Calculated properties

Formula	Space group	Method	Mean electron effective mass [electron masses]
Li12Cl9IBr2	C2/m	DFT (LDA)	0.43